| formula | space group | functional | ΔHf [eV/atom] |
|---|---|---|---|
| V2W3O14 | R-3m | r2SCAN+rVV10 | -2.3 |